B3LYP-D4/C-PCM run on third transition state in the aqueous cleavage of the Si-N bond of Si(NH2)2(OH)-NH2 (a cluster model of silicon nitride) by HF with H3PO4, 3 further explicit waters, etchant at 1 mol/L, its parts already together, associative path; at this point: H transfer finished: Si–N distance to the leaving group = 1.918 Å, imag. freq. (abs. value) = 806 cm⁻¹
RPBE//rev-vdW-DF2 run on the reaction Al(C2H5)3* → Al(C2H5)2* + C2H5* on Al-terminated Al3Ti(110) precovered with 2.9 CH3CH(CH3)O per nm², 1.4 nm² cell (remark: an adsorbed state may be short-lived; the layer rearranges into a lower form than its reference; the reactant is unbound in this method, so this means little) finished: forward barrier Ea,fwd, referenced to the adsorbed reactant = 0.59 eV
r2SCAN run on gold (No. 225), Cl interstitial (Cl_i), other low-energy Cl position, CN = 6 (Au), 2.06 Å to the nearest regular Au lattice site (remark: not checked against measurements; the small cell strains the interstitial, raising its energy) finished: ΔE without ZPE vs. the lowest-energy r2SCAN site (Cl next to 4 Au) = 0.23 eV
ωB97M-V//ωB97X-D3(BJ) run on Nb(CH3O)3F2···CH3OH precursor complex on the gas-phase protolysis pathway to Nb(CH3O)4F + HF, S = 0 (remark: not checked against measurements) finished: H(298 K) − ΣH(free reactants, 298 K) = -67.1 kJ mol⁻¹